DFT results

Within PBEsol, the (110) face of intermetallic Hf2FeCu (space group Fm-3m, cubic) (8.9 Å thick layer) is found to have an electronic DOS in a window of about ±0.2 eV centered on the Fermi energy of 0.810 states/eV per atom and a largest on-site spin moment of 0.000 μB.
A neutral vacancy on the Po sublattice (V_Po) in zinc-blende ZnPo (32-atom supercell) was studied in HISS, where its calculated maximum gap around the Fermi energy equals 1.199 eV and its calculated ε(lowest unoccupied) − ε(highest occupied) equals 1.199 eV.
Within TM, Ni incorporated on the Cr sublattice (Ni_Cr) in tantalum niobium chromium nitride (TaNb2CrN2) (space group P4/nmm, tetragonal) (1/8 substitution) (remark: doubtful: it includes the strain energy of another functional's geometry) is found to have a substitutional energy of 1.1 eV.
Within PBEsol, intermetallic MgPrPtIn3 (space group Pmma, orthorhombic) is found to have an electronic DOS in a window of about ±0.4 eV centered on the Fermi energy of 1.168 states/eV per atom, a spin polarization P close to the Fermi level of 81.03 % and a largest on-site spin moment of 2.106 μB.